Computed values

[optPBE-vdW] Ca5NbN4F2 (Amm2, orthorhombic), Bi_Nb defect, 1 in 4 (remark: doubtful: it includes the strain energy of another functional's geometry): ΔE_sub = 4.85 eV
[r2SCAN+SOC] Y4SiPTe2 (P2/m, monoclinic), In_Si defect, 1 in 4 (remark: doubtful: it includes the strain energy of another functional's geometry): ΔE_sub = 1.48 eV